Simulation summary

compound, space group, case, functional, result
IrRhZnGa, F-43m, -, HSE06, VRH Poisson's ratio 0.294
Al2NbRh, Cmmm, -, HSE06, atomic volume 14.8 Å³/atom
B4CoFe6Mn, Cmm2, "neutral C(i), 36-atom supercell", r2SCAN, electronic density of states near the Fermi level (within about 0.4 eV) 0.468 states/eV per atom; spin polarisation near the Fermi level -34.64 %; total spin magnetic moment of the cell 52.25 μ_B; largest local spin magnetic moment μ_spin 2.803 μ_B
CrGaTa, C2/m, "Mn(Cr), 1 out of 12", MACE-MPA-0 (machine-learned potential), substitution energy -0.34 eV
ordered AlP0.6As0.2Sb0.2, R3m, "(11-20)-oriented surface, 8.0 Å thick layer", MACE-MPA-0 (machine-learned potential), surface energy γ 0.62 J m⁻²
Ba5La3S8, R-3m, "Cl(S) (next to 4 Ba and 2 La), 1 out of 16", r2SCAN, substitution energy 0.74 eV
Ir3Pt, C2/m, "Ag(Pt), 1 out of 9", MACE-MPA-0 (machine-learned potential), substitution energy 0.62 eV
Br2FeH4O2, C2/m, "neutral V(O), relative to the pure elements, supercell of 36 atoms", PBEsol, energy of formation 3.37 eV
Al4CoRu3, I4/mmm, "(100)-oriented surface, 6.2 Å thick layer", r2SCAN, avg. NN distance r_NN 2.528 angstrom; extent of the slab's atomic coordinates along the surface normal 4.210 angstrom; closest atom–atom distance 2.521 angstrom
Ti3Au2In, P4/mmm, "neutral Ti-on-In antisite, 24-atom cell", PBEsol+DMFT, long-time d-shell moment in the paramagnet (maximum over sites) 0.498 μ_B; instantaneous d-shell moment (maximum over sites) 1.729 μ_B
Br5KTl4, Immm, -, HSE12, calculated width of the largest electronic gap close to E_F 3.470 eV; calculated ε(lowest unoccupied) − ε(highest occupied) 3.470 eV
KScSe2, P-3m1, -, MS1, atomic volume 27.0 Å³/atom